Simulation summary

| compound | system | method | remark | desorption energy of the gaseous product [eV] |
|---|---|---|---|---|
| SiO2(101) surface (α-cristobalite) bearing 4.9 OH/nm² as single silanols | reaction O-Hf(NEtMe)3* + AcOH → O-Hf(NEtMe)2(OAc)* + HNEtMe (co-reactant's ligand exchange; following O-H* + Hf(NEtMe)4 → O-Hf(NEtMe)3* + HNEtMe; the grafted Hf is bonded to one O and one OH of the surface), 1.63 nm² cell | r2SCAN+rVV10 | not checked against measurements; includes a rearrangement after desorption; other bonds change too | -0.25 |
| Cl-terminated Si(001)-(2×1) under −3.0% biaxial strain | reaction GeH4(g) + Cl* → H* + GeH3Cl(g) (exchange with a surface group; the two bonds swap partners) at a surface Si atom, 2.22 nm² cell | r2SCAN+rVV10 | not checked against measurements; includes a rearrangement after desorption | -0.25 |